Calculated properties

ωB97M-V//ωB97X-D3(BJ) gives gaseous Zr(OH)4 (name: tetrahydroxozirconium) an O 2p character of the vertically ionized orbital of 99 % and an RMS radius of the vertically ionized orbital of 2.0 angstrom. ωB97M-V//ωB97X-D3(BJ) predicts that gaseous FeOF (name: fluorooxoiron) (remark: a ground state's spin is unsure; spin-contaminated) has an O 2p character of the vertically ionized orbital of 94 %, a Fe 3d character of the vertically ionized orbital of 4 % and an RMS radius of the vertically ionized orbital of 1.0 angstrom. ωB97M-V//ωB97X-D3(BJ) gives gaseous SiH(OH)3 (name: trihydroxysilane) an O 2p character of the vertically ionized orbital of 72 %, a H 1s character of the vertically ionized orbital of 22 % and an RMS radius of the vertically ionized orbital of 1.8 angstrom. ωB97M-V//ωB97X-D3(BJ) gives gaseous ZrF2(OH)2 (name: difluorodihydroxozirconium) an O 2p character of the vertically ionized orbital of 95 % and an RMS radius of the vertically ionized orbital of 1.8 angstrom. ωB97M-V//ωB97X-D3(BJ) predicts that gaseous ZnF(OH) (name: fluoro(hydroxo)zinc) has an O 2p character of the vertically ionized orbital of 92 % and an RMS radius of the vertically ionized orbital of 1.1 angstrom. ωB97M-V//ωB97X-D3(BJ) gives gaseous VO(OH)3 (name: trihydroxooxovanadium) an O 2p character of the vertically ionized orbital of 100 % and an RMS radius of the vertically ionized orbital of 1.9 angstrom. ωB97M-V//ωB97X-D3(BJ) predicts that gaseous HCOCl (name: formyl chloride) has an O 2p character of the vertically ionized orbital of 68 %, a Cl 3p character of the vertically ionized orbital of 21 %, a H 1s character of the vertically ionized orbital of 10 % and an RMS radius of the vertically ionized orbital of 1.5 angstrom. ωB97M-V//ωB97X-D3(BJ) gives gaseous SbH2(OiPr) (name: dihydrido(isopropoxo)antimony) an O 2p character of the vertically ionized orbital of 63 %, a C 2p character of the vertically ionized orbital of 16 %, a H 1s character of the vertically ionized orbital of 14 % and an RMS radius of the vertically ionized orbital of 1.7 angstrom. ωB97M-V//ωB97X-D3(BJ) predicts that gaseous H3PO4 (name: phosphoric acid) has an O 2p character of the vertically ionized orbital of 95 % and an RMS radius of the vertically ionized orbital of 1.4 angstrom. ωB97M-V//ωB97X-D3(BJ) gives gaseous TeO2(OH) (name: hydroxodioxotellurium) an O 2p character of the vertically ionized orbital of 89 %, a Te 5s character of the vertically ionized orbital of 4 % and an RMS radius of the vertically ionized orbital of 1.4 angstrom. ωB97M-V//ωB97X-D3(BJ) gives gaseous WOF4(OMe2) (name: (dimethyl ether)tetrafluorooxotungsten) an O 2p character of the vertically ionized orbital of 65 %, a H 1s character of the vertically ionized orbital of 21 %, a C 2p character of the vertically ionized orbital of 10 % and an RMS radius of the vertically ionized orbital of 1.5 angstrom. ωB97M-V//ωB97X-D3(BJ) gives gaseous AlH2(OMe) (name: dihydrido(methoxo)aluminium) an O 2p character of the vertically ionized orbital of 49 %, a H 1s character of the vertically ionized orbital of 39 %, an Al 3p character of the vertically ionized orbital of 5 %, a C 2p character of the vertically ionized orbital of 4 % and an RMS radius of the vertically ionized orbital of 1.8 angstrom. ωB97M-V//ωB97X-D3(BJ) predicts that gaseous Ti(OMe)4(OH2) (name: aquatetramethoxotitanium) has an O 2p character of the vertically ionized orbital of 80 %, a H 1s character of the vertically ionized orbital of 13 %, a C 2p character of the vertically ionized orbital of 5 % and an RMS radius of the vertically ionized orbital of 2.4 angstrom. ωB97M-V//ωB97X-D3(BJ) predicts that gaseous CF3CH2OH (name: 2,2,2-trifluoroethanol) has an O 2p character of the vertically ionized orbital of 69 %, a C 2p character of the vertically ionized orbital of 11 %, a F 2p character of the vertically ionized orbital of 8 %, a H 1s character of the vertically ionized orbital of 8 % and an RMS radius of the vertically ionized orbital of 1.4 angstrom. ωB97M-V//ωB97X-D3(BJ) gives gaseous OH (name: hydroxyl radical) an O 2p character of the vertically ionized orbital of 100 % and an RMS radius of the vertically ionized orbital of 0.8 angstrom. ωB97M-V//ωB97X-D3(BJ) predicts that gaseous SiMe(OEt)3 (name: triethoxy(methyl)silane) has an O 2p character of the vertically ionized orbital of 69 %, a C 2p character of the vertically ionized orbital of 20 %, a H 1s character of the vertically ionized orbital of 8 % and an RMS radius of the vertically ionized orbital of 2.2 angstrom. ωB97M-V//ωB97X-D3(BJ) gives gaseous GeH3(OtBu) (name: (tert-butoxy)germane) an O 2p character of the vertically ionized orbital of 64 %, a C 2p character of the vertically ionized orbital of 19 %, a H 1s character of the vertically ionized orbital of 13 % and an RMS radius of the vertically ionized orbital of 1.7 angstrom. ωB97M-V//ωB97X-D3(BJ) predicts that gaseous BiOCl (name: chlorooxobismuth) has an O 2p character of the vertically ionized orbital of 84 %, a Cl 3p character of the vertically ionized orbital of 9 % and an RMS radius of the vertically ionized orbital of 1.4 angstrom.